First-principles data

| compound | symmetry | system | method | work function Φ [eV] |
|---|---|---|---|---|
| InCuRhZr(110) | #216 | 11.3 Å film | r2SCAN meta-GGA | 4.04 |
| Nb10C7(010) | #12 | 15.5 Å film | GAM | 3.38 |